Hf₂ZrS₆ (hafnium zirconium sulfide) (space group P-31m, trigonal), two-dimensional (2D) nanosheet, 1L by PBE+D3(BJ) -> mean NN distance 2.543 Å, z_max − z_min of the atomic positions 2.913 Å, unit-cell edge length a 6.273 Å
ordered Zr₀.₅Ti₀.₅O₂(001) surface (space group I4₁/a, tetragonal), slab thickness = 7.8 Å by DFT (PBEsol) -> mean NN distance 1.885 Å, distance between the top and bottom atomic planes of the slab 7.025 Å, shortest interatomic distance 1.845 Å